Simulation summary

Formula, Space group, Method, Volume [Å³/atom]
AlGa2Hf3NiRu2, Amm2, DFT (PBEsol), 16